cation–anion co-doped tetragonal Hf0.5Zr0.5O2 (P42/nmc) with Ga on 6.25% of cation sites and F on 3.12% of anion sites, stress-free, one quasi-random Hf15Zr15Ga2O62F2 cell
functional: r²SCAN+rVV10
remark: the tetragonal cell is distorted, and is tetragonal only on average; the cell is held, and may deform if free
Born effective charge Z* of Ga (average): 3.32 e
Born effective charge Z* of Hf (average): 5.25 e
Born effective charge Z* of Zr (average): 5.33 e
Born effective charge Z* of O (average): -2.62 e
Born effective charge Z* of F (average): -1.58 e